r2SCAN+rVV10 gives a freestanding Hf0.5Zr0.5O2 membrane with (101) faces and 5 cation layers, derived from the tetragonal P42/nmc polymorph (3.6 x 3.6 x 5.2 Å reference cell for hkl, interleaved Hf and Zr planes, uncovered surfaces) (remark: not checked against measurements) an effective coordination number in cation layer 1 (counted from the surface, mean of both faces) of 6.1, an effective coordination number in cation layer 2 (counted from the surface, mean of both faces) of 7.0 and an effective coordination number in cation layer 3 (counted from the surface, mean of both faces) of 6.9. r2SCAN+rVV10 predicts that a Pca2_1 ZrO2 (001) slab in vacuum (5 cation layers) (bare slab, polar direction along c, face labels follow the polarization of the bulk-truncated structure) (remark: not checked against measurements; the film left that phase as it relaxed, and what it became depends on the search) has an effective coordination number in cation layer 1 (counted from the polarization's positive face) of 4.8, an effective coordination number in cation layer 2 (counted from the polarization's positive face) of 6.2, an effective coordination number in cation layer 3 (counted from the polarization's positive face) of 6.6, an effective coordination number in cation layer 4 (counted from the polarization's positive face) of 6.6 and an effective coordination number in cation layer 5 (counted from the polarization's positive face) of 4.9. r2SCAN+rVV10 gives a free-standing HfO2 slab (parent phase: cubic Fm-3m, orientation: (100), cation layers: 6) (no adsorbates, symmetry imposed) (remark: not checked against measurements; keeps its phase only while its symmetry is held) an effective coordination number in cation layer 1 (counted from the surface, mean of both faces) of 5.3, an effective coordination number in cation layer 2 (counted from the surface, mean of both faces) of 7.7 and an effective coordination number in cation layer 3 (counted from the surface, mean of both faces) of 7.9.